DFT results

Calculations on trigonal Tl2LiMnH6 (P-3m1, trigonal) (P = 4 GPa) with DFT (r2SCAN) yield a net magnetization of 0.2 μ_B/atom.
With DFT (PBEsol), we obtain for orthorhombic Co4SiGe (Pmc21, orthorhombic) (same cell size and shape as Ru4SiGe) a net magnetization of 0.5 μ_B/atom.
Calculations on monoclinic CoAg4Cu3 (Pm, monoclinic) with DFT (PBEsol) yield a net magnetization of 0.0 μ_B/atom.
Calculations on tetragonal Gd3AlO (P-4m2, tetragonal) (P = 3 GPa) with hybrid DFT (HSE06) yield a net magnetization of 0.0 μ_B/atom.
With TPSS, we obtain for orthorhombic Mg2VO3 (Immm, orthorhombic) a net magnetization of 0.0 μ_B/atom.
Calculations on hexagonal VCu3 (P63/mmc, hexagonal) with DFT (r2SCAN) (remark: not the ground state) yield a net magnetization of 0.6 μ_B/atom.
Calculations on Fe2Co7Pt3 (Cm) (on the lattice of Fe2Co7Ni3) with DFT (PBEsol) yield a net magnetization of 1.3 μ_B/atom.
With BEEF-vdW, we obtain for tetragonal IrSi4O10 (P4/ncc, tetragonal) a net magnetization of 0.2 μ_B/atom.
With optB88-vdW, we obtain for tetragonal FeZn (P4/mmm, tetragonal) a net magnetization of 1.1 μ_B/atom.
With DFT (PBEsol), we obtain for orthorhombic Pd3Co2 (Cmmm, orthorhombic) (magnetic ordering: 120° spiral) a net magnetization of 0.0 μ_B/atom.
Calculations on orthorhombic V4CdO10 (Amm2, orthorhombic) (+1.5% strain along the [001] axis, no transverse cell relaxation) with DFT (r2SCAN) yield a net magnetization of 0.1 μ_B/atom.
With DFT (PBEsol), we obtain for hexagonal VScO3 (P63/mmc, hexagonal) a net magnetization of 0.4 μ_B/atom.
Calculations on trigonal praseodymium oxysulfide (Pr2O2S) (P-3m1, trigonal) (under biaxial strain of +0.5% in the (11-20) plane) with DFT (r2SCAN) yield a net magnetization of 0.8 μ_B/atom.
Calculations on cubic CoRu2Sb (Fm-3m, cubic) (under biaxial strain of +2% in the (111) plane) with v2-sregTM yield a net magnetization of 0.5 μ_B/atom.
Calculations on wolframite-type nickel molybdate (P2/c, monoclinic) (↑↑↓) with DFT-LDA yield a net magnetization of 0.1 μ_B/atom.
Calculations on orthorhombic ErRu2GaC (Cmcm, orthorhombic) with HSE12s yield a net magnetization of 0.8 μ_B/atom.
With DFT (PBEsol), we obtain for tetragonal Sc3RhCo2 (I4/mmm, tetragonal) (P = 1.5 GPa) a net magnetization of 0.0 μ_B/atom.
Calculations on Rh4NiCu5 (P3m1) (-1% biaxial strain in the (0001) plane) with DFT (r2SCAN) yield a net magnetization of 0.1 μ_B/atom.
Calculations on orthorhombic CoFe5 (Amm2, orthorhombic) with hybrid DFT (HSE06) yield a net magnetization of 2.6 μ_B/atom.
Calculations on trigonal RbCrVCl6 (P-31c, trigonal) with hybrid DFT (HSE06) yield a net magnetization of 0.7 μ_B/atom.
With DFT (PBEsol), we obtain for orthorhombic FePtCu (Imm2, orthorhombic) (magnetic ordering: 120° spiral) a net magnetization of 0.0 μ_B/atom.
With LDA (VWN), we obtain for Np2Pt2Tl (P4/mbm) (remark: not the ground state) a net magnetization of 1.5 μ_B/atom.
With DFT (PBEsol), we obtain for tetragonal YTa4Mn5 (P4/mmm, tetragonal) (same cell size and shape as YHf4Mn5) a net magnetization of 0.1 μ_B/atom.
With rev-vdW-DF2, we obtain for Ir2CoPtSi2 (P3m1) a net magnetization of 0.2 μ_B/atom.
Calculations on monoclinic VPtSe2Te2 (Cm, monoclinic) (↑↑↓) with HISS yield a net magnetization of 0.1 μ_B/atom.
Calculations on tetragonal U2Rh2Ga (P4/mbm, tetragonal) with DFT (r2SCAN) yield a net magnetization of 0.8 μ_B/atom.
With DFT (r2SCAN), we obtain for tetragonal FeCo5Ga2 (I4/mmm, tetragonal) (-1% uniaxial strain parallel to [100]) a net magnetization of 1.3 μ_B/atom.
Calculations on Ag7Co2Sn2Sb (P-3m1) (at 12 GPa) with DFT (PBEsol) yield a net magnetization of 0.0 μ_B/atom.
Calculations on monoclinic CrPS3 (C2/m, monoclinic) with DFT (r2SCAN) yield a net magnetization of 0.6 μ_B/atom.
Calculations on monoclinic MoAu4 (C2/m, monoclinic) (under biaxial strain of +2% in the (010) plane) with r2SCAN+SOC yield a net magnetization of 0.0 μ_B/atom.
Calculations on cubic Fe8Co4GaGe3 (P-43m, cubic) with DFT (r2SCAN) yield a net magnetization of 1.5 μ_B/atom.
Calculations on tetragonal MoAlOF2 (P4/mmm, tetragonal) (same cell size and shape as MoInOF2) with DFT (r2SCAN) (remark: doubtful) yield a net magnetization of 0.2 μ_B/atom.